Simulation summary

clean MgO(100) surface, ordered monolayer of the sulfonic acid C12H26O3S (R-SO3H → RSO3* + H*, R = dodecyl, H* on a surface anion), 1-molecule cell, 3.79 molecules/nm² by BEEF-vdW on rev-vdW-DF2 geometries (remark: this kind of calculation missed its lab check; such changes were mostly too negative) -> ΔWF upon coating (vacuum-level offset, band bending not included) 0.92 eV
TMS-functionalized α-cristobalite SiO2(101) with 2.4 O-TMS and 2.4 OH per nm², C atom (in a molecule with no bond to the surface; bonded to 2 H, C and Si) of intact adsorbed (3-aminopropyl)triethoxysilane, surface concentration Γ = 0.61 nm⁻² by r²SCAN+rVV10 (remark: one of several forms of this termination) -> d(C–H) 1.10 Å, interatomic distance between bonded C atoms 1.53 Å, d(C–Si) 1.86 Å, height relative to the topmost heavy atom of the surface before adsorption 0.0 Å
gaseous V(O)Et3, name: triethyloxovanadium by r²SCAN-D4//ωB97X-D3(BJ) (remark: not checked against measurements) -> ionization energy without geometry relaxation 8.87 eV, IP_ad (cation rearranges during geometry optimization) 6.61 eV, vertical electron affinity 0.45 eV, electron affinity E(optimized neutral) − E(optimized anion) 1.11 eV, VDE of the anion 1.50 eV
uncovered (111) face of copper, surface Cu atom (bonded to 9 Cu, and to C of the adsorbate; level with the adsorbate-free surface's top heavy atom; one of 3 alike) beside the adsorbed product of the step NMe2* → NMe* + CH3* (earlier: NMe2 is adsorbed alone), surface concentration Γ = 1.14 nm⁻² by RPBE ΔSCF on r²SCAN+rVV10 geometries (remark: its lab check passed, but had no case like this; the product may have lower forms) -> Cu 2p3/2 core-level binding energy (CLBE, Fermi-level reference, aligned to one measured peak) 932.65 eV, ΔBE(Cu 2p3/2) vs. the substrate peak -0.16 eV
amorphous indium gallium zinc oxide with an atomic ratio of In:Ga:Zn = 2:3:1, O atom (bonded to 1 In and 2 Ga; to 2 In and 1 Ga without the defect; 3.81 Å from the defect) at an O vacancy (charge +2; the missing O was bonded to 1 In, 2 Ga and 1 Zn; nearest metals Zn at 2.2 Å, Ga at 2.3 Å, Ga at 2.3 Å, In at 2.5 Å and Ga at 3.3 Å) by HSE06 on r²SCAN geometries (remark: such values missed their lab check; a learned potential made the glass; includes a lasting rearrangement of the glass) -> C_Q(¹⁷O) -3.00 MHz
Zn-site-doped ZnO (P63mc, [Mn]/([Mn]+[Zn]) = 6.25%, N_Mn = 2.6×10²¹ cm⁻³), periodic dopants in the neutral charge state, lattice vectors of the r2SCAN-relaxed undoped host, spin-orbit effects omitted by TASK on r²SCAN geometries (remark: not checked against measurements) -> calculated host Eg without dopants 2.068 eV, calculated gap between occupied and unoccupied bands of the doped supercell at the sampled k-points 1.125 eV
Br transfer to the surface (NbBr5* → NbBr4* + Br*) on the Si-terminated NbSi2(10-12) slab with a preadsorbed Nb layer of 16.9 atoms nm⁻², surface cell area 1.53 nm² by RPBE//rev-vdW-DF2 (remark: the surface itself rearranges; counts from the reactant's rearranged layer; the layer is metastable; only an estimate, as no saddle converged) -> Ea,app (from the gas-phase reactant) -4.96 eV
outward migration of hydrogen at Ti(0001), areal density 1.9 H atoms/nm², from the strongest binding site no more than 2.15 Å below the surface to the strongest one on it by RPBE on rescaled rev-vdW-DF2 geometries (remark: the same calculation in rev-vdW-DF2 missed its lab check; magnetic, but relaxed without spin) -> energy barrier for the entire pathway, neglecting zero-point vibrational energy 0.36 eV
GaAs (gallium arsenide), defect pair of a Ga-on-As antisite and a Ga-on-As antisite, charge -1, spin 1/2, about C1 symmetry, nucleus: As with 4 Ga at 2.44 to 2.47 Å, 3.93 Å from the atom with the most spin by HSE06 (remark: sensitive to the k-mesh) -> ⁷⁵As NQCC -41.9 MHz, ηQ 0.59, Voronoi atomic spin population ρ 0.070 electrons, s-projected spin magnetization within the atom's PAW sphere 0.003 electrons, p-projected spin magnetization within the atom's PAW sphere 0.039 electrons, d-projected spin magnetization within the atom's PAW sphere 0.001 electrons
amorphous InZnO_x (In/Zn = 1/2), O atom (bonded to 2 In and 2 Zn; 2.78 Å from the defect) at an O vacancy (charge 0; the missing O was bonded to 5 Zn; nearest metals Zn at 1.7 Å, Zn at 1.8 Å, Zn at 2.0 Å, Zn at 2.1 Å and Zn at 2.5 Å) by r2SCAN (remark: not checked against measurements; a learned potential made the glass; it may ionize in a larger cell; with the core hole its sign may differ) -> initial-state oxygen 1s core-electron binding energy minus its mean value in the film without defects -0.07 eV, initial-state ΔBE(O 1s) vs. the same atom without the defect -0.15 eV
bare Ge(111), with adatoms and rest atoms (2×2), etch step CF3I(g) → CF3 (on 1 Ge) + I (on 1 Ge) (CF3I breaking its C-I bond), 1.66 nm² cell by transition-state theory on rev-vdW-DF2//r²SCAN+rVV10 (remark: not checked against measurements) -> common logarithm of the rate in s⁻¹ per empty site for crossing the barrier from the gas at 1 Torr and 25 °C -0.4, common logarithm of the rate in s⁻¹ per empty site for crossing the barrier from the gas at 1 Torr and 250 °C 0.4, common logarithm of the rate in s⁻¹ per empty site for crossing the barrier from the gas at 1 Torr and 600 °C 1.0, log10 of the elementary-step rate constant in s⁻¹ from the adsorbed state at T = 25 °C 4.2, log10 of the elementary-step rate constant in s⁻¹ from the adsorbed state at T = 250 °C 7.7, log10 of the elementary-step rate constant in s⁻¹ from the adsorbed state at T = 600 °C 9.7
amorphous Ga-Zn oxide (Ga:Zn = 1:2), O atom (bonded to 1 Ga and 2 Zn; 3.78 Å from the defect) at an O vacancy holding one H (charge +1; as H on metal; the missing O was bonded to 1 Ga and 3 Zn; nearest metals Ga at 1.8 Å, Zn at 2.0 Å, Zn at 2.3 Å, Zn at 3.1 Å and Ga at 3.4 Å) by r2SCAN (remark: such values missed their lab check; a learned potential made the glass; includes a lasting rearrangement of the glass) -> C_Q(¹⁷O) 4.43 MHz, asymmetry parameter η of the electric field gradient tensor 0.82